Calculated properties

[DFT (PBEsol)] tetragonal CoRu3V4 [P4/mmm, No. 123], (110)-oriented surface, thickness t = 8.4 Å: E_vac − EF = 4.72 eV
[r2SCAN meta-GGA] Sc4PdGa3 [P4/mmm], (110) surface, 11.7 Å film: E_vac − EF = 3.90 eV
[optB88-vdW] monoclinic SnRhY2 [P2_1/m, No. 11], (010)-oriented surface, thickness t = 7.7 Å: E_vac − EF = 3.58 eV
[HSE06 hybrid DFT] monoclinic RhSb2 [P2_1/c, No. 14], (001)-oriented surface, thickness t = 12.0 Å: E_vac − EF = 4.61 eV
[HSE06 hybrid DFT] monoclinic TiNb2C3 [C2/m, No. 12], (010)-oriented surface, thickness t = 9.3 Å: E_vac − EF = 3.80 eV
[DFT (PBEsol)] NbSn2 [I4/mcm], (101) surface, 6.5 Å film (remark: doubtful: the cells may differ in a second way, such as a distortion that only some of them made, so their differences needn't come from the stated change): E_vac − EF = 4.36 eV
[r2SCAN+rVV10+SOC] tetragonal PtRuHfSi2 [I-4m2, No. 119], (100)-oriented surface, thickness t = 7.9 Å: E_vac − EF = 4.81 eV
[DFT (PBEsol)] ZrNb2Mo [P4/mmm], (110) surface, 4.6 Å film: E_vac − EF = 4.31 eV
[N12] Cu2Sb2S5, point defect Sn(Sb) in a sheet, 1 of 8 replaced: E_vac − EF = 5.80 eV
[HSE06 hybrid DFT] YScPd [Pnma], (001) surface, 4.2 Å film: E_vac − EF = 2.55 eV
[DFT (PBEsol)] trigonal Al7Ag2 [P-31m, No. 162], (11-20)-oriented surface, thickness t = 7.6 Å: E_vac − EF = 4.23 eV
[DFT (PBEsol)] orthorhombic InSr2As2 [Cmc2_1, No. 36], (100)-oriented surface, thickness t = 4.3 Å: E_vac − EF = 3.46 eV
[r2SCAN+SOC] orthorhombic In2AuPd8 [Immm, No. 71], (001)-oriented surface, thickness t = 12.0 Å: E_vac − EF = 4.76 eV
[optB88-vdW] TaNb2Si2 [P4/mbm], (100) surface, 10.0 Å film: E_vac − EF = 4.61 eV
[TASK] tetragonal WGe2 [I4/mmm, No. 139], (101)-oriented surface, thickness t = 6.1 Å: E_vac − EF = 4.76 eV
[r2SCAN+SOC] tetragonal PdLaGeN [P4/nmm, No. 129], (100)-oriented surface, thickness t = 7.9 Å: E_vac − EF = 2.84 eV
[BLYP] MgPd2Ag6 [C2/m], (001) surface, 6.0 Å film: E_vac − EF = 3.96 eV
[GAM] Ag6ZnGa5 [C2/m], (010) surface, 13.1 Å film: E_vac − EF = 4.06 eV
[optB88-vdW] SrPdAl3 [I4mm], (100) surface, 6.5 Å film: E_vac − EF = 3.67 eV
[HISS] trigonal Pd3Co5 [P3m1, No. 156], (11-20)-oriented surface, thickness t = 6.5 Å (remark: doubtful: the run may have ended in a false, metastable or unconverged electronic or spin state): E_vac − EF = 4.28 eV
[DFT-LDA] trigonal AgNbTaS4 [P3m1, No. 156], atomically thin sheet, layer count 1 (remark: doubtful): E_vac − EF = 6.01 eV
[HSEsol] tetragonal Ni3PtFeMn [P4mm, No. 99], (110)-oriented surface, thickness t = 5.6 Å: E_vac − EF = 4.50 eV
[HISS] orthorhombic MoTa5 [Cmmm, No. 65], (010)-oriented surface, thickness t = 20.8 Å: E_vac − EF = 5.05 eV
[r2SCAN meta-GGA] CuMg2Ca2, (11-20) thin film, ≈8-Å-thick layer with the outermost Ca substituted by Li, indices in the ordered crystal's lattice basis: E_vac − EF = 3.42 eV